DFT results

Neutral V_Br in AcBr2I (space group Cmcm, no. 63) (24-atom cell, from the pure elements) was studied in DFT-LDA (remark: doubtful: it includes the strain energy of another functional's geometry), where its formation energy equals 4.20 eV. PtPdTe3S (space group P3m1, no. 156) was studied in r²SCAN+D3(BJ), where its ΔH_f equals -0.36 eV/atom. Within hybrid DFT (HSE06), the (010) surface of Sc6IrAg5 (space group Cmmm) (14.3 Å film) is found to have a computed energy gap of 0.00 eV. Within DFT (PBEsol), ordered Ta0.25Nb0.75O2 (space group Immm, no. 71) is found to have a ΔH_f of -2.61 eV/atom.